formula & space group & case & theory & n-type PF_max (averaged over directions, model fitted to full electron-phonon matrix elements) [μW/(cm K²)] \\
\hline
LiMg2InTe4 & I-42m & - & a model fitted to full electron-phonon transport (PBEsol, on bands fitted to HSE06's, with spin-orbit coupling) & 5.0 \\
gallium aluminum phosphide Ga3AlP4 & I-42m & - & a model fitted to full electron-phonon transport (PBEsol, on bands fitted to HSE06's) & 39 \\
CdI2-type silicon disulfide & - & - & a model fitted to full electron-phonon transport (PBEsol, on bands fitted to HSE06's) & 26 \\
cadmoindite (cadmium indium sulfide) & - & - & a model fitted to full electron-phonon transport (PBEsol, on bands fitted to HSE06's) & 3.7 \\
chalcopyrite ZnGeP2 & I-42d & - & a model fitted to full electron-phonon transport (PBEsol, on bands fitted to HSE06's, with spin-orbit coupling) & 32 \\
indium aluminum oxide In3AlO6 & R-3 & - & a model fitted to full electron-phonon transport (PBEsol, on bands fitted to HSE06's) & 5.3 \\
calcium tin oxide Ca6SnO8 & Fm-3m & - & a model fitted to full electron-phonon transport (PBEsol, on bands fitted to HSE06's) & 3.4 \\
AlGeO3 & C2/m & carriers: electrons & a model fitted to full electron-phonon transport (PBEsol, on bands fitted to HSE06's) & 3.3 \\
zirconium dichloride (ZrCl2) & P6_3/mmc & - & a model fitted to full electron-phonon transport (PBEsol, on bands fitted to HSE06's) & 21 \\
sodium cadmium indium telluride NaCd2InTe4 & I-42m & - & a model fitted to full electron-phonon transport (PBEsol, on bands fitted to HSE06's, with spin-orbit coupling) & 7.0 \\
chalcopyrite zinc silicon arsenide & - & - & a model fitted to full electron-phonon transport (PBEsol, on bands fitted to HSE06's, with spin-orbit coupling) & 32 \\
sodium silver chloride NaAgCl4 & P2_1/c & - & a model fitted to full electron-phonon transport (PBEsol, on bands fitted to HSE06's) & 3.4 \\